Within PET-OMat-S (machine-learned potential), chalcopyrite cadmium tin arsenide is found to have a volume of 29.6 Å³/atom.
ordered CdSe$_{0.375}$Te$_{0.625}$ in Pm was studied in r2SCAN, where its volume equals 32.8 Å³/atom.
Within r2SCAN, BVO$_{4}$ in I-4 (remark: doubtful) is found to have a volume of 14.1 Å³/atom.
CoCu in R-3m was studied in MEAM (force field), where its volume equals 11.6 Å³/atom.